{"formula": "amorphous Al2O3 with 7.2 OH per nm²", "case": "reaction O-H* + Ru(EtCp)2 → O-Ru(EtCp)* + EtCpH (Ru(EtCp)2 = bis(ethylcyclopentadienyl)ruthenium) at a full inhibitor layer of ethanol (bound by EtOH + OH* → C2H5O* + H2O; 5.4 per nm²), less one molecule per cell,, 1.11 nm² cell, gas at 10 Pa", "xc": "transition-state theory on optB88-vdW//r2SCAN+rVV10", "remark": "not checked against measurements; no saddle was found; one patch of a glass that a learned potential made; the products lie above the transition state; the slab has a lower form; with estimated vibrations", "log10(r_net / s⁻¹) per site at 150 °C, competing reactions neglected": -18.6, "log10(r_net / s⁻¹) per site at 250 °C, competing reactions neglected": -15.5, "log10(r_net / s⁻¹) per site at 350 °C, competing reactions neglected": -13.4}
{"formula": "Ni in place of one Pt atom 2.3 Å below the Pt(111) surface", "xc": "BEEF-vdW on rescaled rev-vdW-DF2 geometries", "remark": "the same calculation in rev-vdW-DF2 missed its lab check on pure metals; magnetic, but relaxed without spin; reference state: magnetic, but relaxed without spin", "ΔE_seg (this site minus the equivalent site at 4.6 Å depth) [eV]": -0.03}
{"formula": "gas-phase reaction AlMe2(CF3) → AlMe(CF3) + Me", "xc": "a collision-limit estimate on ωB97M(2)//PBE0-D3(BJ)", "remark": "not checked against measurements", "log10 of an upper bound on the high-pressure rate constant in s⁻¹ at 200 °C": -21.5, "log10 of an upper bound on the high-pressure rate constant in s⁻¹ at 300 °C": -14.7, "log10 of an upper bound on the high-pressure rate constant in s⁻¹ at 400 °C": -9.9}
{"formula": "gas-phase dissociative ionization e⁻ + GeMeF → GeMe + F⁺ + 2 e⁻", "xc": "PBE0-D3(BJ)//ωB97X-D3(BJ)", "remark": "not checked against measurements", "thermochemical threshold at 0 K [eV]": 22.74}
{"formula": "otherwise clean Si(001)-2×1, with its top three layers of Ge", "case": "reaction Cl* + H* → HCl(g) (recombinative desorption) at neighbouring atoms of two dimers in one row (Ge-Cl and Ge-H), 2.36 nm² surface cell", "xc": "r2SCAN+rVV10", "remark": "this method missed its lab check on barriers; a state with two lone dangling bonds may have a lower, spin-polarized form", "activation energy [eV]": 1.27, "maximum uphill energy along the full pathway through desorption, from any state to any later one [eV]": 1.71}
{"formula": "gas-phase dissociation TaEtCl⁻ → TaEt⁻ + Cl", "xc": "ωB97M-V//ωB97X-D3(BJ)", "remark": "not checked against measurements; a ground state's spin is unsure", "dissociation energy at 0 K [eV]": 5.49}
{"formula": "gaseous RhCp(CO)(OH2)", "case": "name: aqua(carbonyl)(cyclopentadienyl)rhodium", "xc": "r2SCAN-D4//ωB97X-D3(BJ)", "remark": "not checked against measurements; lacks the spin-orbit correction", "anion vertical detachment energy (anion consists of loosely bound fragments) [eV]": 2.22}
{"formula": "wurtzite AlN containing 25 at.% erbium relative to total cations", "case": "stress-free, one Al36Er12N48 SQS, most favourable unconstrained ferroelectric reversal path identified in a cell of 48 f.u.", "xc": "r2SCAN", "remark": "not checked against measurements", "barrier height for polarization switching [meV per formula unit]": 61.8}